At the r²SCAN level, LaPt2SnP (space group P4/nmm) shows a minimum platinum–phosphorus bond distance d$_{min}$ of 2.43 Å, a minimum platinum–tin bond distance d$_{min}$ of 2.66 Å and a minimum lanthanum–phosphorus bond distance d$_{min}$ of 3.25 Å.
According to r²SCAN shifted to the HSE06 gap, NaGa(SO$_4$)$_2$ (space group C2/m) has a direct absorption edge (α = 1 μm⁻¹) of 7.51 eV, a theoretical blueshift of the absorption onset from the bandgap of 0.94 eV, a direct absorption edge (α = 10 μm⁻¹) of 7.83 eV, an α at 589 nm (direct transitions only) of 0.00 per μm and an ideal PCE at 0.5 μm absorber thickness (direct transitions only) of 0.0 %.